Simulation summary

r2SCAN with HSE06 band edges predicts that a F monovacancy in LiCaTmF₆ (No. 102) (4c position, (x, y, z) = (0.2, 0.2, 0.51)) (remark: further charges may be stable; 4f levels left out) has a (+/0) level relative to the valence band maximum of 7.59 eV, a (+/0) level's depth below the conduction band minimum of 1.66 eV, a (0/−) level relative to the valence band maximum of 8.34 eV and a (0/−) level's depth below the conduction band minimum of 0.91 eV.

r2SCAN gives a dilute Al dopant in tetragonal Cr₂B (remark: it replaces Cr) a ΔH_soln (at solute saturation) of 0.60 eV and a solute misfit volume of 2.8 Å³ per solute atom.

r2SCAN+rVV10 gives PbBi₂Te₄ (No. 166) an E_exf per unit area of 18.7 meV Å⁻², an exfoliation energy per atom of 46 meV/atom and a single-layer ionization energy (IE) of 5.60 eV.

r2SCAN gives the (1 1 0) chalcopyrite AgGaSe₂ surface (Se termination above AgGa) a surface relaxation Δz of the outer Se atoms (relative to the slab center, outward positive) of 0.41 Å.

r2SCAN gives N on the O site adjacent to N on the O site in anatase TiO₂ (No. 141) (remark: N_O–N_O(+8) has rearranged away from the named sites; N_O–N_O(+8) may not be converged; a level of N_O–N_O may be missing) a metastable (8+/7+) level relative to the valence band maximum of 0.18 eV.

r2SCAN predicts that the (0 0 1) L10 TiIr surface (a half layer of Ti termination above Ir) has a WF of 2.62 eV.

r2SCAN+rVV10 gives the (001) surface of Ba2OTe (P4/nmm) (ending in Ba over Te) a surface formation energy of 0.30 J m-2.

r2SCAN+rVV10 with HSE06 band edges gives Sc on the Mg site in zinc blende MgTe (growth conditions giving the lowest defect formation energy) a formation energy with the Fermi level at midgap of 0.59 eV.